Calculated properties

* orthorhombic Cd4SSe2Te [Pmmm, orthorhombic]: r2SCAN formation energy -0.58 eV per atom
* trigonal Mg3P2 [P-3m1, trigonal]: HSE06@PBE theoretical Eg 1.87 eV [observed: Mg3P2 (Ia-3): band gap = 1.6 eV (approximate value)]